Computed values

[DFT-r2SCAN] La4Co in I41/amd: mean Bader charge on lanthanum atoms = 0.41 e, mean Bader charge on cobalt atoms = -1.65 e
[DFT-r2SCAN] ZrMn6Al6 intermetallic in Imm2: EFG tensor eigenvalue Vzz for Zr = 2.57 ×10²¹ V/m², Zr quadrupolar asymmetry parameter ηQ = 0.27, Zr quadrupolar coupling constant CQ (absolute value) = 10.9 MHz, highest ν_NQR(Zr) = 3.23 MHz
[r2SCAN shifted to the HSE06 gap] CsCl-type NaH: static refractive index n(0) = 1.71, high-frequency dielectric constant = 2.91, real refractive index (589 nm) = 1.75, direct-transition absorption onset at α = 1 × 10⁴ cm⁻¹ = 5.72 eV, calculated absorption onset relative to the band gap = 3.84 eV, direct-transition absorption onset at α = 10 × 10⁴ cm⁻¹ = 5.73 eV [experiment: NaH (Fm-3m): refractive index = 1.47 (at 589 nm, 298 K)]
[r2SCAN+rVV10] Cs2Zn5(HPO4)6·4H2O in P-1: formation energy = -1.84 eV per atom
[DFT-r2SCAN] PbHg2O6S in P-1: mean Bader basin volume V_Bader of Pb = 20.9 Å³, mean Bader basin volume V_Bader of Hg = 22.9 Å³, mean Bader basin volume V_Bader of S = 3.5 Å³, mean Bader basin volume V_Bader of O = 14.7 Å³
[DFT-r2SCAN] SrAgAl2 intermetallic in Cmcm: CIELAB lightness L* = 76, CIE 1976 a* coordinate = -3, CIE b* = -2, CIELAB chroma = 3
[r2SCAN+rVV10] Ti2SeS3 in R-3m: bulk modulus K = 38 GPa
[DFT-r2SCAN] V6P2N in C2/m: shortest V–N distance = 2.00 Å, shortest V–P distance = 2.34 Å